Calculations on trigonal Li2CuHgSb2 (space group P3m1) (superlattice with 1/1 periodicity) with PBEsol+D3(BJ) (remark: doubtful: it includes the strain energy of another functional's geometry) yield an E_f of -0.30 eV per atom.
With rev-vdW-DF2, we obtain for a sheet of WO2 an E_f of -2.03 eV per atom.
With GGA-PBEsol, we obtain for monoclinic CoPdNi2 (space group P2/m) an E_f of 0.08 eV per atom.
With GGA-PBEsol, we obtain for InGaO3 II an E_f of -1.83 eV per atom.